| Compound | Case | Theory | E_vac(with adsorbate) − E_vac(without adsorbate) [eV] |
|---|---|---|---|
| hydroxylated monoclinic ZrO2(-111) surface (4.5 bridging OH/nm²) | intact adsorbed octafluorocyclobutane, surface coverage 0.75 nm⁻² | r2SCAN on r2SCAN+rVV10 geometries | -0.19 |